Calculated properties

YAl$_2$ (yttrium dialuminide) (P6$_3$/mmc) by r2SCAN -> Fermi-level DOS projected onto Y 4d orbitals (per eV per Y atom) 1.01, Fermi-level DOS projected onto Al 3p orbitals (per eV per Al atom) 0.30
C$_6$H$_8$CdN$_{10}$O$_2$ (Fdd2) by r2SCAN+rVV10 shifted to the HSE06 gap -> direct absorption edge (α = 1 μm⁻¹) 5.71 eV, calculated absorption onset relative to the band gap 0.04 eV, direct absorption edge (α = 10 μm⁻¹) 5.75 eV, direct absorption coefficient at 589 nm 0.00 per μm, maximum theoretical PV efficiency for a 0.5-micrometer-thick absorber (direct absorption only) 0.0 %
Ni$_2$Ir (P$\bar{3}$m1) by r2SCAN -> ε$_2$ at 3 eV excluding the intraband (Drude) term 13, ε$_2$ at 5 eV excluding the intraband (Drude) term 5.5
Ba2AlAmO5 (P21) by r2SCAN -> effective DOS N$_v$ (T = 300 K) 1.7e+21 per cm³, energy separation to the next valence band of the same spin 0.00 eV, splitting between the highest spin-up and highest spin-down valence states 2.78 eV